formula & symmetry & system & theory & remark & vacancy-induced change in total magnetic moment [μB] \\
\hline
BaFe4O8Sr & P-31m, trigonal & neutral vacant O site (Va_O) & r²SCAN+U & - & 0.00 \\
Cd2Se3Zn & Imm2, orthorhombic & neutral vacant Cd site (Va_Cd) & r²SCAN+rVV10 & - & 0.00 \\
Ag3S4Ta & P-43m, cubic & neutral vacant Ta site (Va_Ta) & r2SCAN & - & 1 \\
BaPd2Sb2 & P4/nmm, tetragonal & neutral vacant Sb site (Va_Sb) & r2SCAN & - & 0.00 \\
HgCd3As2Br2 & Pmma & neutral Br vacancy & r2SCAN & - & 0.00 \\
wurtzite-stannite Cu2GeHgS4 & Pmn21, orthorhombic & neutral vacant S site (Va_S) & HSE06 & - & 0.00 \\
Sn2Te3 & R-3m, rhombohedral & neutral vacant Sn site (Va_Sn) & r2SCAN & - & 0.00 \\
Ag5Li2Mg2 & P-1, triclinic & neutral vacant Mg site (Va_Mg) & r2SCAN & - & 0.00 \\
Cu2Ga2SeTe3 & C2, monoclinic & neutral vacant Cu site (Va_Cu) & r²SCAN+rVV10 & - & 0.00 \\
Pt3Tb4Zn & Pmm2, orthorhombic & neutral vacant Zn site (Va_Zn) & r2SCAN & 4f moments left out & 0.00 \\
SnGeTe3 & P-31m & neutral Sn vacancy & r2SCAN & - & 0.00 \\
Al2Ca4O11Si2 & C2, monoclinic & neutral vacant O site (Va_O) & PBE0 & - & 0.00 \\